{"formula": "Cr6Cu2CN", "sg": "No. 225", "xc": "DFT-PBEsol", "density [g/cc]": 7.276, "⟨d_NN⟩ [Å]": 2.029, "lattice parameter a [Å]": 7.516, "average bond length from N to its 6 closest atoms [Å]": 1.870, "average bond length from C to its 6 closest atoms [Å]": 1.888}
{"formula": "Al10Sb5PAs4", "sg": "No. 1", "xc": "DFT-PBEsol", "density [g/cc]": 3.916, "⟨d_NN⟩ [Å]": 2.496, "lattice parameter a [Å]": 7.222, "b-axis lattice constant [Å]": 7.223, "c [Å]": 11.03, "average bond length from P to its 4 closest atoms [Å]": 2.411}
{"formula": "Rb2Au2I3Cl3", "sg": "No. 1", "xc": "DFT-r2SCAN", "density [g/cc]": 4.835, "⟨d_NN⟩ [Å]": 2.632, "lattice parameter a [Å]": 7.519, "b-axis lattice constant [Å]": 7.563, "c [Å]": 8.324, "average I nearest-neighbor distance [Å]": 2.668}
{"formula": "PtTeSe", "sg": "No. 156", "xc": "PBE+D3(BJ)", "density [g/cc]": 10.20, "⟨d_NN⟩ [Å]": 2.610, "average bond length from Se to its 3 closest atoms [Å]": 2.587, "average bond length from Te to its 3 closest atoms [Å]": 2.655}
{"formula": "CaMoO4", "sg": "No. 141", "xc": "DFT-r2SCAN", "density [g/cc]": 3.696, "⟨d_NN⟩ [Å]": 1.868, "lattice parameter a [Å]": 7.375, "c [Å]": 6.610, "average bond length from Mo to its 4 closest atoms [Å]": 1.769, "experimental value": "CaMoO4 (powellite, I41/a): density 4.23 g/cm³ (specific gravity of mineral)"}
{"formula": "NbMoSi3C5", "sg": "No. 8", "xc": "DFT-r2SCAN", "density [g/cc]": 4.752, "⟨d_NN⟩ [Å]": 1.916, "lattice parameter a [Å]": 16.70, "b-axis lattice constant [Å]": 3.105, "c [Å]": 4.675, "β (conventional cell) [deg]": 106.1}
{"formula": "SnSi2O6", "sg": "No. 5", "xc": "DFT-PBEsol", "density [g/cc]": 3.533, "⟨d_NN⟩ [Å]": 1.662, "lattice parameter a [Å]": 9.198, "b-axis lattice constant [Å]": 4.869, "c [Å]": 5.687, "β (conventional cell) [deg]": 90.69}
{"formula": "CaSn3Se3S", "sg": "No. 221", "xc": "DFT-PBEsol", "density [g/cc]": 5.413, "⟨d_NN⟩ [Å]": 2.944, "lattice parameter a [Å]": 5.887, "average bond length from Se to its 6 closest atoms [Å]": 2.944, "average bond length from S to its 6 closest atoms [Å]": 2.944}
{"formula": "Zr4CN3", "sg": "Pm-3m", "xc": "DFT-PBEsol", "density [g/cc]": 7.234, "⟨d_NN⟩ [Å]": 2.291, "lattice parameter a [Å]": 4.581, "average bond length from N to its 6 closest atoms [Å]": 2.291, "average bond length from C to its 6 closest atoms [Å]": 2.291}
{"formula": "Cd6Se3TeS2", "sg": "No. 8", "xc": "DFT-PBEsol", "density [g/cc]": 5.466, "⟨d_NN⟩ [Å]": 2.587, "lattice parameter a [Å]": 7.427, "b-axis lattice constant [Å]": 12.88, "c [Å]": 7.426, "β (conventional cell) [deg]": 109.4}
{"formula": "In10AlGaN12", "sg": "No. 121", "xc": "DFT-PBEsol", "density [g/cc]": 6.671, "⟨d_NN⟩ [Å]": 2.101, "lattice parameter a [Å]": 4.886, "c [Å]": 29.47, "average bond length from Al to its 4 closest atoms [Å]": 1.942, "average bond length from Ga to its 4 closest atoms [Å]": 2.006}
{"formula": "AlIn3PAs3", "sg": "No. 6", "xc": "DFT-PBE", "density [g/cc]": 4.802, "⟨d_NN⟩ [Å]": 2.538, "lattice parameter a [Å]": 6.001, "b-axis lattice constant [Å]": 4.252, "c [Å]": 8.500, "β (conventional cell) [deg]": 90.10}
{"formula": "Mn3ZnS4", "sg": "No. 221", "xc": "DFT (LDA)", "density [g/cc]": 5.154, "⟨d_NN⟩ [Å]": 2.435, "lattice parameter a [Å]": 4.870, "average bond length from Mn to its 6 closest atoms [Å]": 2.435, "average bond length from Zn to its 6 closest atoms [Å]": 2.435}
{"formula": "Cd2Zn2SnGe3O12", "sg": "R3", "xc": "DFT-PBEsol", "density [g/cc]": 6.646, "⟨d_NN⟩ [Å]": 1.955, "lattice parameter a [Å]": 5.162, "c [Å]": 28.72, "average bond length from Sn to its 6 closest atoms [Å]": 2.060, "average bond length from Ge to its 6 closest atoms [Å]": 1.932}
{"formula": "Ta2NbW3C5", "sg": "P1", "xc": "DFT-r2SCAN", "density [g/cc]": 13.88, "⟨d_NN⟩ [Å]": 2.131, "lattice parameter a [Å]": 5.359, "b-axis lattice constant [Å]": 5.407, "c [Å]": 5.413, "average bond length from Nb to its 5 closest atoms [Å]": 2.220}
{"formula": "W3Fe3Ge2", "sg": "Pmmm", "xc": "DFT-PBE", "density [g/cc]": 12.83, "⟨d_NN⟩ [Å]": 2.618, "lattice parameter a [Å]": 3.339, "b-axis lattice constant [Å]": 4.098, "c [Å]": 8.179, "average bond length from W to its 12 closest atoms [Å]": 2.732}
{"formula": "LiNbO3-type GaFeO3", "xc": "DFT-PBEsol", "remark": "not the ground state", "density [g/cc]": 5.778, "⟨d_NN⟩ [Å]": 1.933, "lattice parameter a [Å]": 5.046, "c [Å]": 13.57, "average bond length from Fe to its 6 closest atoms [Å]": 2.052, "average bond length from Ga to its 6 closest atoms [Å]": 2.004, "experimental value": "GaFeO3 (orthorhombic, Pna21): density 5.53 g/cm³ (single crystal, X-ray density, Ga(2-x)Fe(x)O3 with x near 1, X-ray diffraction)"}
{"formula": "In2AlGaO6", "sg": "No. 8", "xc": "DFT-PBEsol", "density [g/cc]": 6.026, "⟨d_NN⟩ [Å]": 1.935, "lattice parameter a [Å]": 12.14, "b-axis lattice constant [Å]": 3.125, "c [Å]": 6.392, "β (conventional cell) [deg]": 106.3}
{"formula": "Na4SeSO8", "sg": "No. 22", "xc": "DFT-PBE", "density [g/cc]": 2.818, "⟨d_NN⟩ [Å]": 1.811, "lattice parameter a [Å]": 6.083, "b-axis lattice constant [Å]": 10.16, "c [Å]": 12.63, "average bond length from S to its 4 closest atoms [Å]": 1.499}
{"formula": "spinel CdIn2O4", "xc": "DFT-PBEsol", "density [g/cc]": 6.907, "⟨d_NN⟩ [Å]": 2.191, "lattice parameter a [Å]": 9.209, "average bond length from Cd to its 4 closest atoms [Å]": 2.200, "experimental value": "density 6.92 g/cm³ (spinel, powder), a = 9.115 Å (spinel)"}
{"formula": "MnCrAl2O4Cl4", "sg": "No. 42", "xc": "rVV10", "density [g/cc]": 3.236, "⟨d_NN⟩ [Å]": 2.049, "lattice parameter a [Å]": 6.510, "b-axis lattice constant [Å]": 7.430, "c [Å]": 15.56, "average bond length from Cr to its 4 closest atoms [Å]": 2.001}
{"formula": "La4Hf3O12", "sg": "R-3", "xc": "DFT-PBEsol", "density [g/cc]": 8.361, "⟨d_NN⟩ [Å]": 2.131, "lattice parameter a [Å]": 5.777, "c [Å]": 26.45, "average bond length from Hf to its 6 closest atoms [Å]": 2.084}
{"formula": "Sc4AlInN6", "sg": "No. 12", "xc": "DFT-r2SCAN", "density [g/cc]": 5.059, "⟨d_NN⟩ [Å]": 2.169, "lattice parameter a [Å]": 5.484, "b-axis lattice constant [Å]": 9.410, "c [Å]": 5.476, "β (conventional cell) [deg]": 109.5}
{"formula": "Mg4Te3Se", "sg": "No. 215", "xc": "DFT-PBE", "density [g/cc]": 3.580, "⟨d_NN⟩ [Å]": 2.701, "lattice parameter a [Å]": 6.377, "average bond length from Te to its 4 closest atoms [Å]": 2.804, "average bond length from Se to its 4 closest atoms [Å]": 2.640}